DFT results

| compound | space group | system | theory | remark | result |
|---|---|---|---|---|---|
| diamond cubic Si | Fd-3m | interstitial C next to interstitial C, charge -1, C2h symmetry, local vibrational mode: the 3rd highest of 5 | RPBE at r²SCAN's lattice | - | harmonic wavenumber for a supercell of 64 lattice sites with single-k-point sampling 728 cm⁻¹ |
| α-cristobalite SiO2(101) with 4.9 single silanols per nm² | - | band of the bend of CH bonded to two C and Hf (mixed with the C-C stretch of CH bonded to two C and Hf; the 3rd highest in wavenumber of 6 such; 2 modes per cell) at the reacting site after the step O-Hf(C5H5)(NMe2)2* → O-HfH(C5H5)(NMe2)* + MeN=CH2 (earlier: HfCp(NMe2)3 binds at O-H and loses NMe2 as HNMe2), 1.6 nm² cell | rev-vdW-DF2 | such values missed their lab check in r2SCAN+rVV10; the product may have lower forms | intensity-weighted average harmonic wavenumber 1047 cm⁻¹ |